CaSn₂Ge₂ in P3̄m1, No. 164 by MACE-MPA-0 (machine-learned potential) → elastic constant C11 43.60 GPa, elastic constant C12 50.84 GPa, elastic constant C13 26.76 GPa, elastic constant C33 50.95 GPa, elastic constant C44 19.50 GPa
KAlSi in F4̄3m, No. 216 by PET-OMat-S (machine-learned potential) → elastic constant C11 86.14 GPa, elastic constant C12 5.73 GPa, elastic constant C44 0.12 GPa
NiRu₂Al in F4̄3m, No. 216 by PET-OMat-S (machine-learned potential) (remark: doubtful: the cell is unstable against strain in DFT) → elastic constant C11 128.8 GPa, elastic constant C12 246.8 GPa, elastic constant C44 87.30 GPa
LaZn in Pm3̄m, No. 221, using the YZn cell parameters by PET-OMAD-S (machine-learned potential) → elastic constant C11 71.68 GPa, elastic constant C12 94.93 GPa, elastic constant C44 45.45 GPa
ordered Cd₀.₅Zn₀.₅ in Fd3̄m, No. 227 by DFT (PBEsol) (remark: doubtful: the cell is unstable against strain in DFT) → elastic constant C11 35.71 GPa, elastic constant C12 75.74 GPa, elastic constant C44 -19.77 GPa
copper scandium oxide in R3̄m, No. 166, using the CuGaO₂ cell parameters by DFT (PBEsol) → elastic constant C11 313.0 GPa, elastic constant C12 152.6 GPa, elastic constant C13 191.2 GPa, elastic constant C33 597.6 GPa, elastic constant C44 -3.12 GPa
ordered Ti₀.₅Zr₀.₅Ni in Fm3̄m, No. 225 by DFT (PBEsol) (remark: doubtful: the cell is unstable against strain in DFT) → elastic constant C11 184.8 GPa, elastic constant C12 150.5 GPa, elastic constant C44 -86.70 GPa
LaPS₄ in I4̄, No. 82 by PET-OMat-S+D3(BJ) (machine-learned potential) (remark: doubtful: the cell is unstable against strain in DFT) → elastic constant C11 57.64 GPa, elastic constant C12 97.73 GPa, elastic constant C13 31.24 GPa, elastic constant C33 41.25 GPa, elastic constant C44 20.84 GPa